Calculated properties

single interstitial In atom in a-CaMgSi₂O₆, q = +1, midgap Fermi level, mean over the most stable site in each supercell
functional: r²SCAN
remark: not checked against measurements; a learned potential made the glass
solution energy (against bulk In): 0.83 eV
solution energy (against a free In atom): -1.57 eV